DFT results

[bond-order (force field)] Cd7Se3Te4 (R3m), +1.2% shear strain between [1-100] and [0001]: E_strained − E_unstrained = 0.237 meV per atom, shear stress = 0.206 GPa